compound, system, method, remark, result
amorphous SiO2 with 4.1 OH per nm², "etch step (*O)2SiF2 + PF5(g) → (*O)SiF3 + *OPF4 (PF5 breaking the Si-O back bond; once the site has reacted with 1 HF), at the Si that starts bonded to F at 1.57, F at 1.58, O at 1.59 and O at 1.61 Å, whose 1.59 Å bond breaks, 1.45 nm² cell", r2SCAN+rVV10, "one patch of a glass that a learned potential made; one site of one small amorphous model; the surface is metastable, as it has a lower form", length of the new Si-F bond in the product 1.57 Å; length of the new O-P bond in the product 1.56 Å
amorphous Si3N4 with 4.3 F and 4.3 NH per nm², "etch step (*N)2SiF2 + HF(g) → (*N)SiF3 + *NH (HF breaking the Si-N back bond; once the site has reacted with 1 HF), at the Si that starts bonded to F at 1.58, F at 1.58, N at 1.72 and N at 1.74 Å, whose 1.72 Å bond breaks, 1.16 nm² cell", r2SCAN+rVV10, "its edge-sharing tetrahedra may be unusually reactive; one patch of a glass that a learned potential made; one site of one small amorphous model; the surface is metastable, as it has a lower form", length of the new Si-F bond in the product 1.57 Å; length of the new N-H bond in the product 1.01 Å